a single Cu adatom on one-layer MoS2 was studied in r2SCAN+rVV10, where its d_min(adatom–S) at the saddle point of the lowest-energy hopping path equals 2.21 angstrom, its adatom z coordinate at the saddle point of the easiest hop, with the clean surface's topmost atom at z = 0 equals 1.53 angstrom, its Bader partial charge at the lowest-barrier hop's transition state equals 0.39 e and its adatom local spin magnetic moment, magnitude, by Hirshfeld analysis at the saddle of the minimum-barrier hop equals 0.31 μB.